Simulation summary

We ran r2SCAN on Ta₃C₂ in P3̄m1 and found that its shear modulus is 165 GPa and its Young's modulus is 417 GPa. When Y₃Ni₂IrAl₃ in P6̄2m is calculated with r2SCAN, the volume is 18.6 Å³ per atom.